{"compound": "W3MoO12", "space_group": "P4", "system": "+2% uniaxial strain along [001]", "method": "PBE0@PBE", "calculated direct gap Eg,dir [eV]": 3.051}
{"compound": "Mg2Zn3S4Se", "space_group": "R3m", "method": "DFT-PBEsol", "directionally averaged hole effective mass (harmonic mean) [m_e]": 0.417, "shear modulus (VRH average) [GPa]": 24.60, "aggregate Young's modulus Y (VRH) [GPa]": 65.64, "elastic tensor component C11 [GPa]": 102.6, "elastic tensor component C12 [GPa]": 52.20}